DFT (r2SCAN) run on Sr6ScGa(BO3)6 [R-3], neutral vacant oxygen site finished: change of the net moment by a vacancy = 0.00 μB
DFT (r2SCAN) run on Ba6Ge5N2 [Pmmn], neutral vacant nitrogen site finished: change of the net moment by a vacancy = 0.00 μB
r²SCAN+U run on pyr-FeF3, neutral vacant iron site finished: change of the net moment by a vacancy = 3.34 μB
DFT (r2SCAN) run on MgIrSb [F-43m], neutral Mg vacancy finished: change of the net moment by a vacancy = 0.00 μB
DFT (r2SCAN) run on pyrochlore La2Hf2O7 [Fd-3m], neutral vacant hafnium site finished: change of the net moment by a vacancy = 0.00 μB
r²SCAN+rVV10 run on Sr8Sb5Cl [I-4], neutral vacant strontium site finished: change of the net moment by a vacancy = 0.00 μB
DFT (r2SCAN) run on Al2IrO6 (aluminum iridium oxide) [P321], neutral vacant oxygen site finished: change of the net moment by a vacancy = 1.03 μB
r²SCAN+rVV10 run on K2GeSe3 [P-1], neutral vacant selenium site finished: change of the net moment by a vacancy = 0.00 μB